{"compound": "V2GaC", "space_group": "P63/mmc", "method": "r2SCAN+SOC", "remark": "doubtful: it includes the strain energy of another functional's geometry", "heat of formation [eV atom⁻¹]": -0.62}
{"compound": "Ba2ZnBi2", "space_group": "Cmc21, orthorhombic", "system": "(100) surface, 9.7 Å thick layer", "method": "GGA-PBEsol", "VBM depth below vacuum [eV]": 3.50}
{"compound": "NaBa2Ta3O9", "space_group": "P-3m1, trigonal", "system": "neutral barium vacancy defect (Vac_Ba), 30-atom simulation cell, with respect to the elemental phases", "method": "MACE-MPA-0 (machine-learned potential)", "energy of formation [eV]": 1.44}
{"compound": "Sn2GeSi", "space_group": "Ama2", "system": "(010) surface, 12.1 Å film, hydrogen-capped", "method": "HSE06 hybrid DFT", "VBM depth below vacuum [eV]": 4.59}
{"compound": "BaIr4Ge6", "space_group": "I-42m, tetragonal", "method": "r2SCAN+SOC", "average DOS within approximately ±0.4 eV of the Fermi level [states/eV per atom]": 0.229}
{"compound": "V2CdBr6", "space_group": "C2/m, monoclinic", "system": "two-dimensional crystal, 2-layer-thick film", "method": "HSE12", "remark": "not the ground state", "theoretical E_gap [eV]": 3.95}
{"compound": "Nb2CSi", "space_group": "P63/mmc, hexagonal", "system": "(11-20) surface, 4.8 Å thick layer", "method": "r2SCAN meta-GGA", "vacuum work function [eV]": 4.05}
{"compound": "Nb2TiC3", "space_group": "C2/m, monoclinic", "system": "neutral carbon vacancy defect (Vac_C) (site 1 of 2), supercell size: 36 atoms", "method": "r2SCAN meta-GGA", "average DOS within approximately ±0.4 eV of the Fermi level [states/eV per atom]": 0.298}
{"compound": "Pd2Au4In3", "system": "thin (001)-oriented layer, thickness t ≈ 8 Å (ordered-cell indices), Ga substitution at the outermost In sites", "method": "BEEF-vdW", "vacuum work function [eV]": 4.88}
{"compound": "Ti2NbC2N", "space_group": "I4mm", "method": "r2SCAN meta-GGA", "a [Å]": 3.081, "cell length c [Å]": 13.08}
{"compound": "Fe8Al3", "space_group": "R-3m, rhombohedral", "system": "(10-11) surface, 6.9 Å thick layer", "method": "GGA-PBEsol", "mean NN distance [Å]": 2.365, "film thickness t from the outermost nuclear positions [Å]": 6.464, "shortest nearest-neighbor distance [Å]": 2.304}
{"compound": "mercury telluride", "space_group": "F-43m, cubic", "system": "chlorine on the tellurium site (Cl_Te), substitution level 1/16", "method": "r2SCAN meta-GGA", "a [Å]": 6.586, "doped-site bond distance d_avg, averaged over the 4 nearest neighbours [Å]": 3.021, "relative change in volume per atom [%]": 0.316}
{"compound": "RuCo2Ag", "space_group": "P3m1", "system": "(11-20) surface, 5.3 Å film", "method": "HSE06 hybrid DFT", "theoretical E_gap [eV]": 0.00}
{"compound": "Ta2Nb", "space_group": "P-3m1, trigonal", "system": "(10-10) surface, 16.1 Å thick layer", "method": "GGA-PBEsol", "remark": "doubtful: two programs disagree under PBEsol", "freestanding-film absorptance A(589 nm) [%]": 22.54}
{"compound": "silicon monotelluride", "space_group": "Cmc21, orthorhombic", "system": "two-dimensional crystal, 3-layer-thick film", "method": "r2SCAN+D3(BJ)", "cleaving energy [J/m2]": 0.31}
{"compound": "FrK2Au3Bi2", "space_group": "R-3m, rhombohedral", "method": "HSE06 hybrid DFT", "bulk modulus B0 [GPa]": 17}